| Crystal | Space group | Case | Functional | Remark | Result |
|---|---|---|---|---|---|
| cesium thorium iodide Cs₂ThI₆ | Fm3̄m, no. 225 | (111) surface plane, thickness t = 6.9 Å | HSE03 | - | calculated band gap Eg 4.06 eV |
| Pt4NiAl2Co3 | Amm2 | - | HSE06 hybrid DFT | doubtful: the cell and its end members may not have kept one structure | Pt₄NiAl₅–Pt₄NiCo₅ mixing energy (Cmmm endmembers as reference) -79.63 meV atom⁻¹ |
| titanium cobalt germanide TiCo₄Ge₆ | I4̄2m, no. 121 | (100) surface plane, thickness t = 9.1 Å | HSE06 hybrid DFT | doubtful: it includes the strain energy of another functional's geometry | E_surf 1.10 J/m2 |
| scandium indium manganese selenide ScInMnSe₃ | Cmcm, no. 63 | Tl_{In}, 1 out of 6 | DFT (PBEsol) | not the ground state | substitution energy -0.22 eV |
| BaMg2Si2 | I4/mmm | Al substituting for Mg, 1 in 10 | r²SCAN+SOC | - | DOS within ~0.4 eV of EF 0.294 states/eV per atom |
| hafnium tantalum carbide Hf₅Ta₂C₇ | C2/m, no. 12 | B_{C} (site 4 of 4), 1 out of 21 | r2SCAN meta-GGA | - | DOS within ~0.4 eV of EF 0.207 states/eV per atom |
| GaAl₃BAs₅(112̄0) surface | R3m, no. 160 | thickness t = 5.8 Å | HSE06 hybrid DFT | - | EA 4.63 eV |
| Ca3Ir2B | C2/c | - | DFT (PBEsol) | without LO-TO splitting | highest-frequency Γ mode without LO–TO splitting 836 cm^-1 |
| cesium rubidium telluride CsRbTe₃ | Cc, no. 9 | Cs_{Rb}[0], 30-atom host supercell, chemical potentials taken from the elemental phases | SevenNet-l3i5 (machine-learned potential) | - | E_form -0.09 eV |
| cesium chromium sulfide CsCr₅S₈ | C2/m, no. 12 | Heᵢ[0], simulation box of 28 atoms | r2SCAN meta-GGA | not the ground state | largest displacement of a host atom 0.254 Å |
| hafnium iron nitride Hf₃FeN | Cmcm, no. 63 | Al_{Fe}, 1 out of 6 | r2SCAN meta-GGA | - | a-axis lattice constant 3.234 Å; b lattice parameter 11.18 Å; c-axis lattice parameter 8.642 Å; mean dopant-site bond length (CN = 6) 2.743 Å; volumetric strain based on volume per atom 1.356 % |
| Ta4MoC4 | I4/m | (100) surface, 10.4 Å film | r2SCAN meta-GGA | - | DOS within ~0.2 eV of EF 0.429 states/eV per atom |